Calculated properties

## aqueous cleavage of the Zn-O bond of Zn(OH)(H2O)2-OSn(OH)3 (a cluster model of an oxide of In, Ga, Zn or Sn, such as IGZO or ITO) by water, neat H₂O, hydrolytic route, 3 added explicit H₂O
PBE0-D3(BJ)/SMD//B3LYP-D4 results
remark: this method missed its lab check; includes the metal's uptake of water; the metal may hold too few waters; forms with a further bridge, which can be much lower, were left out
G(reactant complex) − G(separated reactants) at 25 °C: -89.7 kJ mol⁻¹
ΔG$_{TS}$ relative to the free reactants for Zn–O bond scission at 25 °C: -53.7 kJ mol⁻¹

## F segregated to the Σ17 (530)[001] symmetrical tilt grain boundary in body-centered cubic W, areal solute density 1.14 atoms/nm²
DFT (PBEsol) results
remark: the same calculation in r2SCAN missed its lab check
segregation energy at the most stable site, relative to the most stable site in bulk W (negative = bound): -2.83 eV